{"formula": "Pm-3m KHgF3(100) on Fm-3m KCl(100)", "xc": "r2SCAN+rVV10 with HSE06 band edges", "valence band offset of the film with respect to the substrate [eV]": 0.771, "conduction band offset of the film with respect to the substrate [eV]": -3.66}
{"formula": "cubic SrTiO3(100)/cubic AlSb(100) junction", "xc": "r2SCAN+rVV10 with HSE06 band edges", "valence band offset of the film with respect to the substrate [eV]": -2.98, "conduction band offset of the film with respect to the substrate [eV]": -1.20}
{"formula": "rhombohedral MgCN2(11-20)/rhombohedral CaPtF6(10-11) junction", "xc": "r2SCAN+rVV10 with HSE06 band edges", "valence band offset of the film with respect to the substrate [eV]": 2.51, "conduction band offset of the film with respect to the substrate [eV]": 2.89}
{"formula": "trigonal ZrSe2(0001)/rhombohedral CaGa2As2(10-14) junction", "xc": "r2SCAN+rVV10 with HSE06 band edges", "valence band offset of the film with respect to the substrate [eV]": -1.30, "conduction band offset of the film with respect to the substrate [eV]": -0.854}
{"formula": "antifluorite Na2O(110)/cubic ZnSe(110) junction", "xc": "r2SCAN+rVV10 with HSE06 band edges", "valence band offset of the film with respect to the substrate [eV]": -2.09, "conduction band offset of the film with respect to the substrate [eV]": -0.839}
{"formula": "F-43m ZnTe(111)B on P63/mmc MoSe2(0001), fit 2", "xc": "r2SCAN+rVV10 with HSE06 band edges", "valence band offset of the film with respect to the substrate [eV]": 0.797, "conduction band offset of the film with respect to the substrate [eV]": 1.43}
{"formula": "hexagonal ScAl3C3(0001)/hexagonal GaN(0001)A junction, coincidence cell 2", "xc": "r2SCAN+rVV10 with HSE06 band edges", "valence band offset of the film with respect to the substrate [eV]": 2.77, "conduction band offset of the film with respect to the substrate [eV]": 0.296}
{"formula": "F-43m AlSb(111)B on P63/mmc MoS2(0001)", "xc": "r2SCAN+rVV10 with HSE06 band edges", "valence band offset of the film with respect to the substrate [eV]": 0.243, "conduction band offset of the film with respect to the substrate [eV]": 0.351}
{"formula": "cubic CaF2(110)/tetragonal NiF2(100) junction", "xc": "r2SCAN+rVV10 with HSE06 band edges", "valence band offset of the film with respect to the substrate [eV]": -0.875, "conduction band offset of the film with respect to the substrate [eV]": 2.63}
{"formula": "P21/m HfSe3(001) on Fm-3m MgS(100)", "xc": "r2SCAN+rVV10 with HSE06 band edges", "valence band offset of the film with respect to the substrate [eV]": -0.0662, "conduction band offset of the film with respect to the substrate [eV]": -3.07}
{"formula": "cubic antiperovskite K3AuO(110)/cubic BaSnO3(110) junction", "xc": "r2SCAN+rVV10 with HSE06 band edges", "valence band offset of the film with respect to the substrate [eV]": 2.33, "conduction band offset of the film with respect to the substrate [eV]": 1.15}
{"formula": "F-43m ZnS(110) on Pnma SrCaSn(100)", "xc": "r2SCAN+rVV10 with HSE06 band edges", "valence band offset of the film with respect to the substrate [eV]": -2.56, "conduction band offset of the film with respect to the substrate [eV]": 0.221}
{"formula": "rhombohedral Al2O3(01-12)/tetragonal SnO2(100) junction, coincidence cell 2", "xc": "r2SCAN+rVV10 with HSE06 band edges", "valence band offset of the film with respect to the substrate [eV]": -0.715, "conduction band offset of the film with respect to the substrate [eV]": 4.63}
{"formula": "I41/a BaMoO4(101) on P42/mnm SnO2(101)", "xc": "r2SCAN+rVV10 with HSE06 band edges", "valence band offset of the film with respect to the substrate [eV]": -0.483, "conduction band offset of the film with respect to the substrate [eV]": 2.19}
{"formula": "cubic CaTe(100)/rhombohedral NaLuS2(10-14) junction", "xc": "r2SCAN+rVV10 with HSE06 band edges", "valence band offset of the film with respect to the substrate [eV]": 1.12, "conduction band offset of the film with respect to the substrate [eV]": -0.101}
{"formula": "Pmc21 AlInN2(110) [wurtzite (10-10)] on I4/mmm Bi2O2Se(112)", "xc": "r2SCAN+rVV10 with HSE06 band edges", "valence band offset of the film with respect to the substrate [eV]": -0.496, "conduction band offset of the film with respect to the substrate [eV]": 1.07}
{"formula": "cubic CsCl(110)/orthorhombic GeSe(100) junction", "xc": "r2SCAN+rVV10 with HSE06 band edges", "valence band offset of the film with respect to the substrate [eV]": -2.16, "conduction band offset of the film with respect to the substrate [eV]": 3.10}
{"formula": "monoclinic LuNbO4(110)/wurtz-stannite AgCd2GaS4(100) junction", "xc": "r2SCAN+rVV10 with HSE06 band edges", "valence band offset of the film with respect to the substrate [eV]": -1.74, "conduction band offset of the film with respect to the substrate [eV]": 1.24}
{"formula": "cubic BAs(110)/cubic BaSnO3(110) junction", "xc": "r2SCAN+rVV10 with HSE06 band edges", "valence band offset of the film with respect to the substrate [eV]": 2.73, "conduction band offset of the film with respect to the substrate [eV]": 1.90}
{"formula": "orthorhombic Tl2BeF4(001)/rhombohedral MoS2(0001) junction", "xc": "r2SCAN+rVV10 with HSE06 band edges", "valence band offset of the film with respect to the substrate [eV]": -1.19, "conduction band offset of the film with respect to the substrate [eV]": 2.47}
{"formula": "trigonal CaMg2As2(10-11)/hexagonal BeO(10-10) junction", "xc": "r2SCAN+rVV10 with HSE06 band edges", "valence band offset of the film with respect to the substrate [eV]": 4.77, "conduction band offset of the film with respect to the substrate [eV]": -2.98}
{"formula": "hexagonal ZnO(11-20)/tetragonal ZrO2(100) junction, coincidence cell 2", "xc": "r2SCAN+rVV10 with HSE06 band edges", "valence band offset of the film with respect to the substrate [eV]": 1.05, "conduction band offset of the film with respect to the substrate [eV]": -2.12}
{"formula": "P3121 Te(10-10) on P-4m2 AlInAs2(001) [zincblende (100)]", "xc": "r2SCAN+rVV10 with HSE06 band edges", "valence band offset of the film with respect to the substrate [eV]": 0.456, "conduction band offset of the film with respect to the substrate [eV]": -0.530}
{"formula": "Pbam Bi2Al4O9(001) on P213 ZrOS(100), fit 3", "xc": "r2SCAN+rVV10 with HSE06 band edges", "valence band offset of the film with respect to the substrate [eV]": -0.368, "conduction band offset of the film with respect to the substrate [eV]": 0.00963}